Computed values

Within DFT-LDA, a 2D sheet of NiSBr is found to have a unit-cell parameter a of 3.308 Å, a lattice parameter b of 4.540 Å, an average distance from each atom to its closest neighbor of 2.258 Å and a distance between the outermost atomic planes of 5.272 Å.
Within r2SCAN meta-GGA, HfNi6Ge3Si3 (space group P-6m2) is found to have an average DOS within approximately ±0.4 eV of the Fermi level of 0.526 states/eV per atom.
VCd2Ge (space group P4/mmm) was studied in r2SCAN meta-GGA, where its average DOS within approximately ±0.2 eV of the Fermi level equals 0.560 states/eV per atom, its average Fermi velocity equals 4.941 10⁵ m/s, its electron spin polarization in an energy window around E_F equals 55.63 % and its max. atomic spin moment m_s equals 2.458 Bohr magnetons.
Rb3K3Au2O2 (space group P-4m2) was studied in revPBE+D3(BJ) (remark: doubtful: the gap is so narrow that the bands may be inverted), where its conduction-band effective mass equals 0.34 m0.
Within PW91, AuAg4 (space group R-3m) is found to have an average DOS within approximately ±0.2 eV of the Fermi level of 0.271 states/eV per atom.
WSeO6 (space group Cmm2) (on the lattice of WMoO6) was studied in r2SCAN meta-GGA, where its average distance from each atom to its closest neighbor equals 1.708 Å and its average of the 3 shortest interatomic distances from the Se site equals 1.640 Å.
TiTaW2 (space group P4/mmm) was studied in DFT (PBEsol), where its Debye temperature (elastic) equals 277.8 K.
ordered GaTe0.5Se0.5 (space group R3m) (+2% biaxial strain in the (0001) plane) was studied in SevenNet-0+D3(BJ) (machine-learned potential), where its volume equals 27.6 Å³ per atom.
Within mBJ, SnS2O6 (space group Pa-3) is found to have a calculated minimum vertical band gap of 3.910 eV.
ordered Si0.25Ge0.75O2 (space group C2) was studied in PET-OMAD-S (machine-learned potential), where its volume equals 14.7 Å³ per atom.
Within HSE06 hybrid DFT, a 2D sheet of MgCaCl4 is found to have a calculated minimum vertical band gap of 7.226 eV.
Ag3Cu3Sn2 (space group Pmm2) was studied in DFT (PBEsol), where its softest optical mode frequency at q = 0 (negative if unstable) equals 62.62 cm⁻¹.